DFT results

wurtzite GaN, +1.5% equibiaxial strain in (0001); GW (G0W0 from PBE); computed band gap 2.31 eV [experiment: unstrained GaN (P63mc): band gap = 3.4 eV (bulk)]
TaRuCo2 (space group P4/mmm, No. 123), [110], [001] shear strain component = +1.8%; LDA; density of states within about 0.2 eV of the Fermi level 1.004 states/eV per atom; mean Fermi velocity 3.363 10⁵ m/s; energy relative to the unstrained cell 2.458 meV/atom; shear stress 3.587 GPa
ZrBr (space group R-3m, No. 166); PBE+D3(BJ); lattice constant a 3.487 Å; lattice constant c 27.99 Å; density 5.784 g/cm³; mean distance to the nearest neighbour 2.762 Å; shortest distance from Zr to its first shell of neighbours 2.762 Å; longest distance from Zr to its first shell of neighbours 3.083 Å [experiment: a = 3.507 Å (ZrCl type)]
SnVGe2 (space group P-4m2, No. 115); MACE-MPA-0 (machine-learned potential); formation energy 0.50 eV/atom